Computed values

Within r2SCAN molecular dynamics, a recoiling F atom in aluminium fluoride (AlF$_{3}$) (α-AlF3 structure, bonded to 2 Al, 176-atom cell at 0 K, kicked along [-0.74 -0.26 1 0.58], 97° from pointing at a bonded neighbour, on a line that passes 0.1 Å from the F atom 2.9 Å ahead, one trajectory after a recoil of 24.8 eV) is found to have a time of maximum potential energy of 81.7 fs, a distance of the primary knock-on atom (PKA) from its initial position when the potential energy is highest of 2.93 Å, a closest approach between any two aluminum atoms in the cell of 2.96 Å, a minimum Al–F pair separation r$_{min}$ attained in the simulation box of 1.55 Å and a closest approach between any two fluorine atoms in the cell of 1.29 Å.
Within binary-encounter-Bethe (BEB) theory on G0W0 levels//ωB97X-D3(BJ), gaseous GeOBr2 (name: dibromooxogermanium) (remark: this method missed its lab check) is found to have a σ$_{max}$ (total electron-impact ionization) of 12.6 Å².
the first TS of the aqueous Si(OH)$_{2}$F-OSiH$_{3}$ + H$_{3}$PO$_{4}$ reaction (Si-O bond breaking, cluster model of SiO$_{2}$) (6 further explicit waters, etchant at 1 mol/L, associative path; at this point: Si-O forms) was studied in B3LYP-D4/C-PCM, where its distance between the central Si and the leaving O equals 1.625 Å, its imaginary-mode frequency ν$_{i}$ (magnitude) equals 145 cm⁻¹, its silicon–oxygen separation along the forming bond equals 2.299 Å and its angle of the bond being formed to the leaving-group bond equals 81 degrees.
Within HISS + one-dimensional multiphonon theory with HSE06 coupling, the C$_\text{Si}$–Bi$_\text{Si}$ center in silicon (Si) (net spin 0 μB at charge +1 and 1 μB at charge 0) (remark: depends on where the coupling is taken; such values missed their lab check badly, and real capture can be far faster) is found to have a hole capture cross section by direct multiphonon emission at 300 K for the defect in charge state 0 of 2.7e-18 cm².
Within PBEsol ΔSCF on r2SCAN+rVV10 geometries, a Zr atom (bonded to 4 Cl, and to 3 Co of the surface) of intact adsorbed ZrCl4 on adsorbate-free Co (0001) facet (coverage 1.19 per nm²) (remark: its lab check passed, but had no case like this; its calibration, in a metal, may not carry over; about the mean of a spin-split line; less sure for a transition metal in a compound) is found to have a Zr 3d5/2 core-level binding energy (CLBE, Fermi-level reference, aligned to one measured peak) of 180.07 eV.
The (0 1 -1 11) surface of titanium (Ti) (P6$_{3}$/mmc, #194) (unreconstructed, vicinal to (0001)) was studied in LDA on rescaled PBEsol geometries (remark: not checked against measurements), where its electron work function equals 4.31 eV.
Within r2SCAN+rVV10, Hf$_{0.25}$Zr$_{0.75}$O$_{2}$:Mg (6.25 cat%) in the monoclinic P21/c phase with compensating V_O on 3.12% of sites (stress-free, one quasi-random Zr23Hf7Mg2O62 cell) is found to have an O effective coordination number of 3.4 and a mean interatomic distance from O to its bonded neighbors of 2.131 Å.
The recoil ejection of HfCl from the surface of aminated monoclinic HfO2(001), with 3.8 bridging NH2 and 3.8 bridging OH per nm², then modified (added HCl: 1.9 per nm²) (kick along the outward normal to the group HfCl as a whole with ligands that it shared with its neighbours, which has 6 Hf-O and 1 Cl-Hf bonds to the surface and whose Hf lies 3.18 Å below the highest atom, 1.06 nm² cell at 0 K, one trajectory after a recoil of 25.11 eV, the departing fragment being the kicked atoms with any ligands that hung on them, less any that have broken away) was studied in r2SCAN molecular dynamics (remark: may be off, as the trajectory didn't conserve energy well), where its normal-component kinetic energy of the leaving fragment at 11.8 fs equals 22.51 eV, its normal-component kinetic energy of the leaving fragment at 22.3 fs equals 19.24 eV, its normal-component kinetic energy of the leaving fragment at 35.8 fs equals 15.87 eV, its normal-component kinetic energy of the leaving fragment at 49.3 fs equals 12.77 eV, its normal-component kinetic energy of the leaving fragment at 64.3 fs equals 9.92 eV and its normal-component kinetic energy of the leaving fragment at 82.3 fs equals 7.12 eV.
The band of the Mo-N stretch of N bonded to two C and Mo (3 modes per cell) at the reacting site before the step O-Mo(NMe2)3* → O-MoH(NMe2)2* + MeN=CH2 (earlier: Mo(NMe2)4 binds at O-H and loses NMe2 as HNMe2) on Q³ α-cristobalite SiO$_{2}$(101) surface (4.9 SiOH nm⁻²) (1.6 nm² cell) was studied in r2SCAN+rVV10 (remark: such values missed their lab check in r2SCAN+rVV10; less sure, as it couples to atoms that were held), where its harmonic freq. (intensity-weighted avg.) equals 547 cm⁻¹ and its vibrational wavenumber in the harmonic approximation with hydrogen exchanged for deuterium equals 487 cm⁻¹.
The reaction As-As + HF → As-F + H-As of one molecule with one As-As bond in amorphous As2Se3 (at one 2.57 Å bond picked for a low transition state, with the attacked As bonded to 2 Se and 1 As, and the leaving As to 2 Se and 1 As at angles of 93° and 104° to the bond) was studied in PBE0-D3(BJ) on r2SCAN+rVV10 geometries (remark: barely checked against measurements; a learned potential made the glass; other bonds change too; probably about 0.2 eV too low, to judge by coupled cluster on molecules; the highest of 2 saddles), where its energy of the activated complex relative to the free gas and the bare glass equals 0.94 eV and its E$_{act}$ with respect to the molecule's most favorable state next to the bond equals 1.20 eV.
Within r2SCAN on r2SCAN+rVV10 geometries, the reaction Si-O + H2O → Si-OH + H-O of one molecule with one Si-O bond in TiSi$_{2}$O$_{6}$ (amorphous) (at one 1.61 Å bond picked as typical, with the attacked Si bonded to 4 O, and the leaving O to 2 Si at an angle of 134° to the bond) (remark: barely checked against measurements; a learned potential made the glass; other bonds change too; probably about 0.2 eV too low, to judge by coupled cluster on molecules; the search is unsure in glasses with a metal; includes the molecule's move from another atom, where it may react more easily; the attacked bond doesn't fully break) is found to have an E$_{act}$ with respect to the molecule's most favorable state next to the bond of 2.15 eV.
Within r2SCAN+rVV10, a surface O atom (bonded to 2 Zr, and to W of the adsorbate; 0.1 Å below the adsorbate-free surface's top heavy atom) beside the adsorbed product of the step WF5* → WF4* + F* (earlier: WF6 dissociates at its bond to F) on clean m-ZrO$_{2}$($\bar{1}$11) (coverage 0.75 per nm²) (remark: the product may have lower forms) is found to have a shortest O–Zr bond length of 2.15 Å, a d$_{max}$(O–Zr) of 2.31 Å and an O–W(ads) bond length of 1.90 Å.